| compound | space group | case | method | result |
|---|---|---|---|---|
| TeSe₂ | C2/m | -4.5% biaxial strain in the (100) plane, other dimensions held | r²SCAN+D3(BJ) | energy relative to the unstrained cell 40.75 meV/atom; mean in-plane stress, positive in tension -4.711 GPa |
| LiInTe₂ | P3̄m1 | -0.75% uniaxial strain along [11-20] | MS1 | energy relative to the unstrained cell 0.295 meV/atom; uniaxial stress, positive in tension -0.393 GPa |
| RbAg₂RhF₆ | R3̄ | -0.8% biaxial strain in the (11-20) plane | r²SCAN | energy relative to the unstrained cell 0.278 meV/atom; mean in-plane stress, positive in tension -0.337 GPa |
| In₅AlAs₂Sb₄ | P3m1 | -1% biaxial strain in the (0001) plane | GGA-PBEsol | energy relative to the unstrained cell 1.911 meV/atom; mean in-plane stress, positive in tension -0.985 GPa |
| L12 TiAl3 | Pm-3m | +0.5% uniaxial strain along [110] | MEAM (force field) | energy relative to the unstrained cell 0.191 meV/atom; uniaxial stress, positive in tension 0.740 GPa |
| ZnO | - | -2.25% biaxial strain in the (10-10) plane, other dimensions held | Tersoff (force field) | energy relative to the unstrained cell 12.45 meV/atom; mean in-plane stress, positive in tension -7.795 GPa |
| In₂O₃ | Pbcn | +3% biaxial strain in the (010) plane | PET-OMat-S (machine-learned potential) | energy relative to the unstrained cell 17.56 meV/atom; mean in-plane stress, positive in tension 6.803 GPa |
| ordered In₀.₂₅Al₀.₇₅N | R3m | +1.2% biaxial strain in the (0001) plane | GGA-PBEsol | energy relative to the unstrained cell 3.866 meV/atom; mean in-plane stress, positive in tension 4.573 GPa |
| GaS | Pnnm | -1% uniaxial strain along [100] | r²SCAN | energy relative to the unstrained cell 0.100 meV/atom; uniaxial stress, positive in tension -0.134 GPa |
| ScAgGa | P6̄m2 | +1.5% uniaxial strain along [1-100] | PET-MAD-S 1.6 (machine-learned potential) | energy relative to the unstrained cell 1.866 meV/atom; uniaxial stress, positive in tension 2.118 GPa |
| MgHg₃SeTe₃ | R3m | -0.8% biaxial strain in the (0001) plane | SOGGA | energy relative to the unstrained cell 0.986 meV/atom; mean in-plane stress, positive in tension -0.601 GPa |
| LiCa₂PSe | P4/mmm | -3% biaxial strain in the (001) plane | PET-OMat-S (machine-learned potential) | energy relative to the unstrained cell 19.42 meV/atom; mean in-plane stress, positive in tension -4.179 GPa |
| rocksalt MgSe | - | +3.6% shear strain between [110] and [001] | GGA-PBEsol | energy relative to the unstrained cell 3.530 meV/atom; shear stress 1.554 GPa |
| ZnHfN₂ | P3m1 | +3% uniaxial strain along [0001] | GGA-PBEsol | energy relative to the unstrained cell 10.41 meV/atom; uniaxial stress, positive in tension 9.843 GPa |
| antiperovskite Ti₃InN | - | +3% uniaxial strain along [001] | GGA-PBEsol | energy relative to the unstrained cell 0.717 meV/atom; uniaxial stress, positive in tension 1.959 GPa |
| RuAl2 | Fddd | +0.5% biaxial strain in the (100) plane | DFT-LDA | energy relative to the unstrained cell 0.824 meV/atom; mean in-plane stress, positive in tension 2.030 GPa |
| ScCu₂GaO₄ | P3̄m1 | +0.75% biaxial strain in the (0001) plane | GGA-PBEsol | energy relative to the unstrained cell 0.817 meV/atom; mean in-plane stress, positive in tension 1.767 GPa |
| Cu₃AsS₄ | P4̄3m | -1% uniaxial strain along [110] | HSE | energy relative to the unstrained cell 0.529 meV/atom; uniaxial stress, positive in tension -0.927 GPa |
| CsAcSe₂ | P6₃/mmc | +1.6% biaxial strain in the (11-20) plane | optB86b-vdW | energy relative to the unstrained cell 3.331 meV/atom; mean in-plane stress, positive in tension 0.898 GPa |
| zinc-blende CdSe | F-43m | +2% uniaxial strain along [110], other dimensions held | WC | energy relative to the unstrained cell 2.645 meV/atom; uniaxial stress, positive in tension 1.524 GPa |
| B₂AsN | P4̄m2 | +0.5% biaxial strain in the (001) plane | r²SCAN+D3(BJ)-ATM | energy relative to the unstrained cell 0.674 meV/atom; mean in-plane stress, positive in tension 2.249 GPa |
| beta-MoB | Cmcm | -1.6% biaxial strain in the (001) plane | MACE-MPA-0 (machine-learned potential) | energy relative to the unstrained cell 12.22 meV/atom; mean in-plane stress, positive in tension -12.09 GPa |
| ZnTeO₄ | P2/c | +2.4% biaxial strain in the (010) plane | GGA-PBEsol | energy relative to the unstrained cell 9.979 meV/atom; mean in-plane stress, positive in tension 5.834 GPa |
| ZnHgSeTe | P3m1 | -3% biaxial strain in the (001) plane | r²SCAN | energy relative to the unstrained cell 14.76 meV/atom; mean in-plane stress, positive in tension -2.798 GPa |